Simulation summary

* free-standing (010) slab of polar orthorhombic (Pca21) HfO₂ with 6 cation layers, polar axis c, with 3 H2O taken up on each face per 26 Å² cell: HSE06 on r2SCAN+rVV10 geometries (remark: not checked against measurements; some molecules are loosely bound and turn easily; sensitive to the arrangement of H; the k-mesh can miss a band edge) ionisation potential referenced to the higher of the two faces' vacuum levels 7.33 eV, IE (lower-E_vac face) 7.29 eV, EEA on the high-vacuum-level side of the film 1.11 eV, E_vac − E_CBM on the side where the vacuum level is lower 1.07 eV, calculated band gap Eg (counting any surface states) 6.2 eV
* a free-standing (100) film of 3 cation layers cut from monoclinic (P21/c) Hf0.5Zr0.5O2, Hf and Zr in alternate planes, bare: one-shot HSE06 on r2SCAN+rVV10 orbitals and geometries (remark: this method missed its lab check; it may have no barrier to the lower form; only metastable; the k-mesh can miss a band edge) depth of the bulk valence band maximum below the higher of the two surface vacuum levels 8.72 eV, depth of the bulk valence band maximum below the lower of the two surface vacuum levels 7.56 eV
* unsupported 5-cation-layer ZrO₂ (111) slab cleaved from the monoclinic P21/c phase, with 1 × (O added as a peroxide) on each face per 49 Å² cell: one-shot HSE06 on r2SCAN+rVV10 orbitals and geometries (remark: not checked against measurements; the k-mesh can miss a band edge) average ionization potential of the two surfaces 7.46 eV, χ (mean of both faces) 2.69 eV, calculated band gap Eg (counting any surface states) 4.8 eV